{"formula": "clean Si(111)-2×2 with adatoms", "case": "reaction SiHCl3(g) → SiCl3* + H* (dissociative adsorption; SiCl3 goes to the Si rest atom and H to the Si adatom) at an adatom and the nearest rest atom (bare Si and bare Si), 1.54 nm² cell", "xc": "RPBE//r²SCAN+rVV10", "remark": "r2SCAN+rVV10 missed its lab check on barriers; a barrierless path may exist", "activation energy Ea measured from the adsorbed state [eV]": 0.55, "relative energy of the TS (separated reactants = 0) [eV]": 0.75, "Ea (reverse) [eV]": 1.93, "overall energy barrier (largest rise from any state to a subsequent one) [eV]": 0.75}
{"formula": "CH2C(O)CCHCHC* + O* -> CHC(O)CCHCHC* + OH* on Rh (211)", "xc": "RPBE//rev-vdW-DF2", "transition-state energy relative to the separately adsorbed reactants [eV]": 1.45}
{"formula": "metal-insulator-metal structure with Pt(111) electrodes and an amorphous Al2O3 dielectric", "case": "Al atom (bonded to 6 O at 1.79 to 2.27 Å; 3.9 Å into the amorphous Al2O3 from the electrode's outer plane) in a stack", "xc": "r²SCAN ΔSCF", "remark": "atoms' shifts narrowly missed their lab check; one small model of the interface; the shift's zero is unsure by a few tenths of an eV; the frozen core made Al's shifts 12% off in test molecules", "Al 2p BE shift (reference: mean peak position in amorphous Al2O3, 3–5.5 Å from the metal) [eV]": -0.01}
{"formula": "two-atom system of uncharged Lu and W in free space", "case": "lowest state found, positive when the dipole vector (− to +) points toward W", "xc": "scalar-relativistic r²SCAN", "dipole moment μ at an interatomic distance of 0.4 Å [D]": -0.82, "dipole moment μ at an interatomic distance of 0.45 Å [D]": 0.84, "dipole moment μ at an interatomic distance of 0.5 Å [D]": -0.73, "dipole moment μ at an interatomic distance of 0.6 Å [D]": 0.15, "dipole moment μ at an interatomic distance of 0.7 Å [D]": 0.27, "dipole moment μ at an interatomic distance of 0.8 Å [D]": 0.31}
{"formula": "5-layer stack of WSe2 in AbA BcB CaC AcA BaB stacking", "case": "site order: bottom to top, uppercase = anion", "xc": "LDA", "remark": "not checked against measurements", "Ev vs. top-surface vacuum level [eV]": -5.020, "conduction band minimum relative to the top vacuum level [eV]": -4.063}
{"formula": "neutral Hg atom interacting with a second neutral Hg atom in vacuum", "case": "unrestricted formalism, lowest electronic state obtained", "xc": "scalar-relativistic Hartree-Fock", "remark": "unlike r2SCAN's", "N↑ − N↓ at 0.5 Å separation": 2, "N↑ − N↓ at 1.6 Å separation": 2}
{"formula": "the reaction SiH2OCH(CH2N(CH3)2)(CH3)* → SiHOCH(CH2N(CH3)2)(CH3)* + H* on Ni/Si-terminated NiSi(010) (axes b < a < c)", "xc": "rev-vdW-DF2", "remark": "further bonds break past the saddle", "Si–H distance in the transition state, breaking bond [angstrom]": 2.33, "magnitude of the TS imaginary frequency with the slab atoms held fixed [cm-1]": 357, "net charge on the adsorbate at the saddle point (Bader partitioning) [e]": -0.39, "zero-point energy contribution to the forward activation barrier [eV]": -0.05}
{"formula": "amorphous Al2O3 with 7.2 OH/nm²", "case": "reaction Mo(CO)6 → Mo(CO)5* + CO at a full inhibitor layer of methanesulfonic acid (bound by MeSO3H + OH* → CH3SO3* + H2O; 3.6 per nm²), less one molecule per cell,, 1.11 nm² surface unit cell", "xc": "rev-vdW-DF2//r²SCAN+rVV10", "remark": "not checked against measurements; from a constrained structure, not a true saddle; one patch of a glass that a learned potential made; the slab has a lower form", "ETS − E(separated reactants) [eV]": 1.41, "activation barrier relative to the adsorbed state [eV]": 1.93}
{"formula": "low-density a-InGaZnO4 (ρ = 4.75 g/cm³)", "case": "Ga atom (neighbours O at 1.80, 1.86 and 1.97 Å; H at 1.56 Å; nearest metal Zn at 2.78 Å; 1.56 Å from the defect) at interstitial H (charge -1; as H on metal; nearest metals Ga at 1.6 Å, Zn at 2.4 Å, Ga at 3.3 Å, Zn at 3.4 Å and Zn at 3.5 Å)", "xc": "r²SCAN ΔSCF", "remark": "not checked against measurements; a learned potential made the glass; usually not the lowest form at this charge; without the cell's charged background, about 0.2 eV higher per unit of positive charge", "XPS chemical shift ΔEb of the Ga 2p level relative to its mean in the defect-free film [eV]": -0.43}
{"formula": "bare Co(0001)", "case": "HfCl4 adsorbed on a full inhibitor layer of acetic acid (bound by AcOH → C2H3O2* + ½ H2; 6.8 per nm²), 1.47 nm² cell", "xc": "transition-state theory on optB88-vdW//r²SCAN+rVV10", "remark": "not checked against measurements; with estimated vibrations", "log10 k_des (k_des in s⁻¹) for desorption of the intact molecule at 150 °C": 12.4}
{"formula": "monoclinic ZrO2", "sg": "P21/c", "case": "Co on Zr's site, net spin 4 μB at charge +1 and 5 μB at charge 0", "xc": "r²SCAN", "remark": "the same atoms are lower as another defect; the spin is unsure; from an extrapolated curve; such barriers missed their lab check, and real ones can be far lower", "Marcus barrier for electron capture in charge state +1 [eV]": 1.99}
{"formula": "amorphous HfO2 with 6.7 OH per nm²", "case": "reaction [C4H10O3P]H* + Ru(EtCp)2 → [C4H10O3P]Ru(EtCp)* + EtCpH (Ru(EtCp)2 = bis(ethylcyclopentadienyl)ruthenium) at a full inhibitor layer of butylphosphonic acid (bound by BuPO3H2 + OH* → PC4H10O3* + H2O; 3.3 per nm²), 1.19 nm² cell, gas at 10 Pa", "xc": "transition-state theory on ωB97M-V//r²SCAN+rVV10", "remark": "not checked against measurements; from a constrained structure, not a true saddle; one patch of a glass that a learned potential made; with estimated vibrations", "log10 of the net rate per site in s⁻¹ at 150 °C, for this reaction in the absence of competing ones": -26.9, "log10 of the net rate per site in s⁻¹ at 250 °C, for this reaction in the absence of competing ones": -22.2, "log10 of the net rate per site in s⁻¹ at 350 °C, for this reaction in the absence of competing ones": -18.9}